Simulation summary

crystal  system  method  ground-state Bader charge of O [e]  Δq<sub>Bader</sub>(O) relative to the pristine bulk [e]
monoclinic hafnium(IV) oxide  Sn–Cu defect pair (Sn<sub>Hf</sub>–Cu<sub>i</sub>), charge +1, atom: O with 1 Cu at 1.99 Å, 3 Hf at 2.20 to 2.40 Å and 1 Sn at 2.21 Å, 2.0 Å from the defect  r2SCAN  -1.32  0.04